According to r²SCAN+rVV10, Na3Nb2VTe6 (P6_3/mcm) has a calculated minimum direct band gap of 0.08 eV.

At the HSE06 level, TiGe2O6 (P4_2/mnm) shows an average volume per atom of 9.6 Å³ per atom.

According to r2SCAN, the (100) surface plane of aluminum antimonate (AlSbO4) (I4_1md) has an ionization potential (IP) of 7.95 eV.

According to Meep, on r²SCAN, Cr2Nb8Mo4O7 (P4/mmm) has a wire-grid polarizer extinction ratio at 365 nm of 34.7 dB and a transmission of the wire grid at 365 nm of 65 %.